## 2H-MoS2:I (P63/mmc, 6.25% S-site substitution, [I] = 2.3×10²¹ cm⁻³), layered bulk, neutral dopants in a periodic supercell, undoped r2SCAN+rVV10 lattice parameters, without SOC
TASK on r²SCAN+rVV10 geometries results
remark: not checked against measurements; its carriers are neither clearly free nor bound
energy of the conduction valley at K relative to the valley between Γ and K (undoped host): -0.072 eV
change on doping in the energy of the conduction valley at K relative to the valley between Γ and K: 0.269 eV

## (0001)-oriented InN with a surface that is 2×2 reconstructed with N adatoms and otherwise covered by adsorbed hydrogen, reaction SiH3* + H* → SiH4(g) (recombinative desorption) at an adatom and the nearest rest atom (N-SiH3 and In-H), 1.30 nm² surface cell
transition-state theory on RPBE//r²SCAN+rVV10 results
remark: r2SCAN+rVV10 missed its lab check on barriers; the reference surface relaxed to a lower form
log10 of the rate constant in s⁻¹ at 400 °C: -5.5
log10 of the rate constant in s⁻¹ at 550 °C: -2.1
log10 of the rate constant in s⁻¹ at 700 °C: 0.2

## HfZrO4 (hafnium zirconate) (space group Pc, monoclinic), complex formed by Al incorporated on the Hf sublattice and Ti incorporated on the Hf sublattice (Al_Hf–Ti_Hf), polar orthorhombic phase, Hf and Zr in alternate (001) planes, charge 0, spin 1/2, about C1 symmetry, nucleus: O with 1 Ti at 1.84 Å, 1 Zr at 2.26 Å and 1 Hf at 2.37 Å, 2.77 Å from the atom with the most spin
HSE06 results
remark: a lower, rearranged state exists
Np↑ − Np↓ in the atom's PAW sphere: 0.029 electrons

## monoclinic gallium sesquioxide, complex formed by Hf incorporated on the Ga sublattice and Zn incorporated on the Ga sublattice (Hf_Ga–Zn_Ga), charge +1, spin 1/2, on the Ga site with 4 O at a mean 1.84 Å and the Ga site with 6 O at a mean 2.00 Å, about C1 symmetry, nucleus: Ga with 4 O at 1.81 to 1.90 Å, 1.9 Å from the atom with the most spin
HSE06 results
CQ(⁶⁹Ga): 28.9 MHz
EFG asymmetry (Vxx − Vyy)/Vzz: 0.72
integrated spin magnetization in the atom's Voronoi volume: -0.005 electrons
site-projected net spin of s character (PAW sphere): -0.004 electrons
Np↑ − Np↓ in the atom's PAW sphere: -0.008 electrons
integrated d spin density inside the atomic PAW sphere: 0.004 electrons